DFT results

Task: estimate the LC-ωPBE-D3(BJ)/SMD//B3LYP-D4 result for the aqueous oxidation of the Si-Si bond of SiH3-SiH3 (a cluster model of silicon) by peracetic acid (microsolvated by 3 additional waters, 1 mol/L etchant, concerted oxidation) (remark: this method missed its lab check).
Answer: reactant-complex free energy at 25 °C, referenced to the free reactants 22.0 kJ mol⁻¹, Gibbs energy of the transition state relative to the separated reactants (2 Si-O bonds form, Si-Si breaks, O-O breaks and H transfer, 25 °C) 135.6 kJ/mol and Gibbs free energy of the product complex relative to the separated reactants at 25 °C -473.7 kJ mol⁻¹

Task: estimate the LAK on r2SCAN geometries result for an O atom (bonded to 1 In, 2 Ga and 1 Zn at 1.90 to 2.34 Å) in non-crystalline InGaZnO<sub>4</sub> formed by cooling at 3 kelvin per picosecond (undefected host, quenched structure no. 7) (remark: such values missed their lab check; a learned potential made the glass).
Answer: C_Q(¹⁷O) -0.77 MHz

Task: estimate the DFT (r2SCAN) result for the Cu interstitial in trigonal YOF.
Answer: copper Bader net charge at a total defect charge of +3 1.14 e, copper Bader net charge at a total defect charge of +2 1.16 e, copper Bader net charge at a total defect charge of +1 0.68 e and copper Bader net charge at a total defect charge of -1 -0.27 e

Q: What does r2SCAN-D4//ωB97X-D3(BJ) give for the gas-phase dissociative ionization e⁻ + BFI → BI⁺ + F + 2 e⁻ (remark: not checked against measurements)?
A: The thermodynamic threshold energy at 0 K is 14.89 eV.

Task: estimate the ωB97X-D3(BJ) result for gaseous Hf(CH3O)Cl3.
Answer: net dipole moment 3.44 D

Q: What does ωB97X-D3(BJ) give for SiH<sub>2</sub>Cl<sub>2</sub> + H<sub>2</sub>O<sub>2</sub> → SiH<sub>2</sub>ClOOH + HCl (gas-phase protonolysis)?
A: The first reactant's reacting Si–Cl bond length is 2.04 Å, the MBO(Si–Cl) for the reacting bond in the first reactant is 1.18, the Si partial charge in the first reactant (Hirshfeld scheme) is 0.35 e, the second reactant's reacting H–O bond length is 0.97 Å and the Mayer bond order in reactant 2 of the H–O bond involved in the reaction is 0.98.

Q: What does scalar-relativistic r2SCAN give for an isolated neutral Tl–Pb atom pair (lowest electronic state found, classical scattering, repulsive part of the potential, Tl projectile on a stationary Pb target, lab-frame energy) (remark: not checked against measurements)?
A: The nuclear stopping cross section per target atom at a projectile energy of 199 eV is 629 eV Å², the nuclear stopping cross section per target atom at a projectile energy of 596 eV is 1270 eV Å², the nuclear stopping cross section per target atom at a projectile energy of 1986 eV is 2500 eV Å² and the nuclear stopping cross section per target atom at a projectile energy of 5959 eV is 4310 eV Å².

Task: estimate the PBEsol ΔSCF on r2SCAN+rVV10 geometries result for a C atom (bonded to 3 H and C) of intact adsorbed MeCHO on adsorbate-free Mo (110) facet (at a coverage of 0.89/nm²) (remark: not checked against measurements).
Answer: core-level C 1s binding-energy shift (relative to C bonded to 3 H and C in gaseous MeCHO, after adding the adsorbate-free surface's work function) -2.06 eV

Task: estimate the ωB97M-V//r2SCAN+rVV10 result for Si(OEt)4 adsorbed on bare rutile SnO2(110) (coverage 0.78 per nm², intact) (remark: not checked against measurements; depends on the slab's thickness; at best metastable, as a reacted form is lower in r2SCAN+rVV10).
Answer: adsorption energy, defined as E(adsorbate/surface) − E(surface) − E(free adsorbate) -2.99 eV

Task: estimate the r2SCAN+rVV10 result for AlMe3 adsorbed on hydroxylated bixbyite In2O3(111), with 3.4 bridging OH per nm² (coverage 0.56 per nm², reacted: split into AlC2H6 (on O) and CH3 (on O), 1 Al-C bond opened) (remark: not checked against measurements; electrons probably enter the slab's conduction band, so it's sensitive to the cell and method; counts from the monomer, though the vapour can be largely dimers; other products may be lower).
Answer: energy change on reactive adsorption of the gas-phase molecule (negative if exothermic) -2.59 eV

Q: What does ωB97M-V/SMD//B3LYP-D4 with 12 explicit outer waters give for [VCl<sub>6</sub>]- (solvent: water) (S = 0 state in an octahedral environment)?
A: The total IAO charge on the outer water molecules is -0.06 e.

Task: estimate the harmonic transition-state theory on optB88-vdW//rev-vdW-DF2 result for the elementary step CHCHCHCHC* → CHCCHCHC* + H* on the Al-terminated (110) surface of γ-TiAl (remark: the same calculation in rev-vdW-DF2 missed its lab check on barriers; the surface itself rearranges).
Answer: log10 k<sub>fwd</sub> (s⁻¹) at 200 °C -1.2, log10 k<sub>fwd</sub> (s⁻¹) at 300 °C 1.3, log10 k<sub>fwd</sub> (s⁻¹) at 400 °C 3.0 and lg(k<sub>rev</sub>/s⁻¹) at 300 °C, site-normalised, unit coverages -1.0